{"formula": "bare Si0.5Ge0.5(100), with buckled dimers (p(2×2))", "case": "surface Ge atom (bonded to 2 Si and Ge, and to Si of the adsorbate; 0.4 Å below the adsorbate-free surface's top heavy atom) beside reacted trisilylamine (split into SiH3 (on Ge) and H6NSi2 (on Si)), coverage 0.82 per nm²", "xc": "PBEsol ΔSCF on r2SCAN+rVV10 geometries", "remark": "its lab check passed, but had no case like this; one random arrangement of the alloy; a 3p hole stands in for the 3d one; other products may be lower", "binding energy Eb of the germanium 3d5/2 level with respect to the vacuum level of the surface without adsorbates (calibrated to one measured line) [eV]": 34.00, "Ge 3d5/2 relative binding energy (substrate line set to zero) [eV]": 0.08}
{"formula": "clean Ge(100)-p(2×2) with buckled dimers", "case": "surface Ge atom (bonded to 4 Ge, and to Al of the adsorbate; 1.6 Å below the adsorbate-free surface's top heavy atom) beside intact adsorbed AlMe3, adsorption density 0.78 nm⁻²", "xc": "HSE06 ΔSCF on r2SCAN+rVV10 geometries", "remark": "its lab check passed, but had no case like this; a 3p hole stands in for the 3d one; at best metastable, as a reacted form is lower", "binding energy Eb of the germanium 3d5/2 level with respect to the vacuum level of the surface without adsorbates (calibrated to one measured line) [eV]": 34.06, "Ge 3d5/2 relative binding energy (substrate line set to zero) [eV]": 0.24}
{"formula": "Si(100)-(2×1):H,OH with one of each on every dimer and all OH along the same edge of the row", "case": "Ge atom (in Cl3Ge; bonded to 3 Cl, and to Si of the surface) of reacted GeCl4 (split into Cl3Ge (on Si) and Cl (on Si)), adsorption density 0.85 nm⁻²", "xc": "HSE06 ΔSCF on r2SCAN+rVV10 geometries", "remark": "its lab check passed, but had no case like this; the surface is metastable, as it has a lower form; includes a rearrangement of the slab; a 3p hole stands in for the 3d one; other products may be lower", "binding energy Eb of the germanium 3d5/2 level with respect to the vacuum level of the surface without adsorbates (calibrated to one measured line) [eV]": 36.19}